1. MgSb₂I₂ in No. 164, temperature: 300: r2SCAN+rVV10 lattice thermal conductivity along the c axis at 300 K (BTE, r2SCAN) 0.55 W/(m K)
2. Cs₃InSb₂ in No. 12, temperature: 300: r2SCAN+rVV10 lattice thermal conductivity along the c axis at 300 K (BTE, r2SCAN) 0.28 W/(m K)
3. Mg₄SnW₂O₁₂ in No. 148, temperature: 300: r2SCAN lattice thermal conductivity along the c axis at 300 K (BTE, r2SCAN) 7.23 W/(m K)
4. aluminum orthoborate in No. 12, temperature: 300: r2SCAN lattice thermal conductivity along the c axis at 300 K (BTE, r2SCAN) 54.92 W/(m K)
5. alpha-sodium aluminate, temperature: 300: r2SCAN lattice thermal conductivity along the c axis at 300 K (BTE, r2SCAN) 13.27 W/(m K)
6. PtBe₅ in No. 216, temperature: 300: r2SCAN lattice thermal conductivity along the c axis at 300 K (BTE, r2SCAN) 20.34 W/(m K)
7. MgBe₄Se₅ in No. 82, temperature: 300: r2SCAN+rVV10 lattice thermal conductivity along the c axis at 300 K (BTE, r2SCAN) 28.10 W/(m K)
8. LuY₂Ga₃O₉ in No. 185, temperature: 300: r2SCAN lattice thermal conductivity along the c axis at 300 K (BTE, r2SCAN) 15.17 W/(m K)
9. PtSnO4 in I4/m, temperature: 300: r2SCAN lattice thermal conductivity along the c axis at 300 K (BTE, r2SCAN) 58.01 W/(m K)
10. GaGe₂Si₄As in No. 82, temperature: 300: r2SCAN lattice thermal conductivity along the c axis at 300 K (BTE, r2SCAN) 76.87 W/(m K)
11. BeAlF₅ in No. 15, temperature: 300, grain: 20: r2SCAN lattice thermal conductivity along the c axis at 300 K (BTE, r2SCAN) 10.82 W/(m K)
12. BeCdSi₂P₄ in No. 82, temperature: 300: r2SCAN lattice thermal conductivity along the c axis at 300 K (BTE, r2SCAN) 19.66 W/(m K)